At the LDA level, a (001) film of TaNb2 (about 10 Å thick) shows a work function Φ of 3.91 eV.
At the HSE06 level, a (10-10) slab of CuPd6AuSn4 in P-3m1 (11.7 Å film) shows a work function Φ of 4.62 eV.
According to LDA, a (010) slab of Ca2N2I in C2/c (6.1 Å film) has a work function Φ of 2.54 eV.
According to HSE06, a (100) film of WRh2Cu (about 8 Å thick ({110} on the underlying tetragonal axes), with Ni for the outermost Cu) has a work function Φ of 4.74 eV.
At the LDA level, a (001) slab of IrSbAs in P21/c (5.9 Å film) shows a work function Φ of 4.82 eV.
According to PBEsol, a (110) slab of ZrAuZn2 in Fm-3m (4.5 Å film) has a work function Φ of 4.14 eV.
According to PBEsol, a (100) slab of CoGa3 in P42/mnm (6.2 Å film) has a work function Φ of 4.33 eV.
At the HISS level, a (110) slab of Ca4YIn5 in P4/mmm (8.0 Å film) (remark: doubtful: the cells may differ in a second way, such as a distortion that only some of them made, so their differences needn't come from the stated change) shows a work function Φ of 3.66 eV.
At the PBEsol level, a (110) film of Zr2TiCu (about 11 Å thick, with Au for the outermost Cu) shows a work function Φ of 4.04 eV.
At the HSE06 level, a (110) film of Fe4CoAl (about 8 Å thick) (remark: doubtful: the cells may be in different spin or electronic states, so their differences needn't come from the stated change) shows a work function Φ of 4.61 eV.
According to PBEsol, a (10-10) slab of Zr2Ni4InGa in P-3m1 (10.8 Å film) has a work function Φ of 3.88 eV.
According to r2SCAN, a (11-20) slab of Mn2Fe5Co in R3m (4.8 Å film) (remark: doubtful) has a work function Φ of 3.77 eV.
At the PBEsol level, a (100) slab of Sr3InAlSi2 in Imm2 (8.5 Å film) shows a work function Φ of 3.23 eV.
At the HSE06 level, the (110) surface of ScRuIn in I4mm (11.8 Å film) (remark: doubtful) shows a work function Φ of 4.12 eV.
According to HSE03, a (11-20) slab of Ti3WAl2C2 in P3m1 (6.0 Å film) has a work function Φ of 3.46 eV.
At the r²SCAN+SOC level, the (101) surface of HfTi2Al4 in I4/mmm (8.3 Å film) shows a work function Φ of 4.44 eV.
At the r2SCAN level, a (010) slab of Cd5HgO6 in C2/m (10.0 Å film) shows a work function Φ of 4.87 eV.
According to HSEsol, a (001) slab of Zr4CuSe4S4 in F-43m (15.6 Å film) has a work function Φ of 4.60 eV.
According to r2SCAN, a (010) slab of Ag4Al3 in Cm (7.4 Å film) has a work function Φ of 4.12 eV.
According to vdW-DF2, a (10-10) slab of Y6FeSn2 in P-62m (7.0 Å film) has a work function Φ of 2.85 eV.
At the HISS level, a (100) slab of CaMgIn in P4/nmm (4.4 Å film) shows a work function Φ of 3.33 eV.
At the r2SCAN level, a (100) film of HfCuSi2 (about 7 Å thick) shows a work function Φ of 4.43 eV.
According to vdW-DF-C09, a (001) slab of Ti3Ta2C4 in C2/m (19.6 Å film) has a work function Φ of 3.39 eV.
At the PBEsol+D4 level, a (010) film of Ga (about 12 Å thick, with In for the outermost Ga) shows a work function Φ of 3.98 eV.
According to HISS, a (100) film of Pt2ZnGa2 (about 14 Å thick (on the ordered crystal's own axes), with In for the outermost Ga) has a work function Φ of 4.83 eV.
According to HSE12s+SOC, a (001) slab of La2PtPd2 in Immm (8.0 Å film) has a work function Φ of 2.26 eV.
At the PBEsol level, a (100) slab of Gd2CuO4 in I4/mmm (5.8 Å film) shows a work function Φ of 4.35 eV.
At the HSE06 level, a (101) slab of SrNi4In2 in I4/mcm (5.5 Å film) shows a work function Φ of 3.19 eV.
At the r²SCAN+rVV10 level, a (110) slab of LaYAl2 in P4/mmm (5.2 Å film) shows a work function Φ of 2.91 eV.
At the r2SCAN level, the (101) surface of TaNb2Si2 in P4/mbm (12.3 Å film) shows a work function Φ of 3.87 eV.
According to HSE03, a (100) slab of Ti3Ag in P4/nmm (7.2 Å film) (remark: doubtful: the cells may differ in a second way, such as a distortion that only some of them made, so their differences needn't come from the stated change) has a work function Φ of 3.46 eV.
According to r2SCAN, a (10-10) slab of CsSnBi in P63mc (7.9 Å film) has a work function Φ of 3.19 eV.